First-principles data

Q: What does HSE06 hybrid DFT give for LaY4Au5(110) surface (P4/mmm) (7.5-Å-thick slab)?
A: The E_vac − E_F is 3.2 eV.

Q: What does DFT-LDA give for a Cd-for-Nb substitution (Cd_{Nb}) in monoclinic aluminum niobate (C2/m) (doped with 25% cadmium)?
A: The M_tot per cell is 3 μ_B and the maximum local spin moment is 1.019 μ_B.

Task: estimate the mBEEF result for a Ga-for-Ge substitution (Ga_{Ge}) in Nb4GeC2Sb (P-6m2) (on 1 of 4 sublattice sites).
Answer: density of states N(E) averaged over approximately E_F ± 0.4 eV 0.454 states/eV per atom

Q: What does optPBE-vdW give for a (100) film of Mg4CuZn (about 13 Å thick, with Ca for the outermost Mg)?
A: The E_vac − E_F is 3.1 eV.

Q: What does r2SCAN meta-GGA give for Ta2FeIr2NiZn2 (P-4m2)?
A: The density of states N(E) averaged over approximately E_F ± 0.4 eV is 0.449 states/eV per atom.

Task: estimate the HLE17 result for HfCu2(10-11) surface (P6/mmm) (20.1-Å-thick slab).
Answer: computed bandgap energy 0.0 eV

Task: estimate the r2SCAN meta-GGA result for AuAg(11-20) surface (P-6m2) (5.7-Å-thick slab).
Answer: E_vac − E_F 4.5 eV

Q: What does DFT (PBEsol) give for CrNi5 (P-62m)?
A: The density of states N(E) averaged over approximately E_F ± 0.2 eV is 1.495 states/eV per atom, the spin polarisation in the vicinity of the Fermi level is 0.18 %, the G_VRH is 88.97 GPa, the VRH-averaged elastic modulus E is 238.1 GPa, the elastic stiffness c11 is 395.0 GPa and the elastic stiffness c12 is 194.0 GPa.